rutile tin dioxide (space group P4₂/mnm), Co_Sn, Q = +1, S = 1, pseudo-C2v symmetry; HSE06 (remark: the ground state is unsure); total spin population on the Co atoms: 1.00 electrons; total spin population on the O atoms: 1.02 electrons; total spin population on the Sn atoms: -0.02 electrons
zincblende Si₀.₅Ge₀.₅, Coᵢ, ordered alloy, +1 charge state, spin 1, nearly tetrahedral (Td) symmetry; PBEsol on HSE06 geometries; total spin population on the Co atoms: 1.40 electrons; total spin population on the Ge atoms: 0.18 electrons; total spin population on the Si atoms: 0.42 electrons